DFT results

We ran r²SCAN+rVV10 on hexafluorobutadiene adsorbed on bare monoclinic HfO2(001) (coverage 0.95 per nm², intact) (remark: the surface is metastable, as it has a lower form; at best metastable, as a reacted form is lower in r2SCAN+rVV10; a bond of the surface opens) and found that its shortest bond from adsorbate F to surface Hf is 2.35 Å, its shortest bond from adsorbate C to surface Hf is 2.36 Å, its shortest bond from adsorbate C to surface O is 1.33 Å, its largest change in C-C bond length on adsorption is 0.173 Å and its largest change in C-F bond length on adsorption is 0.166 Å.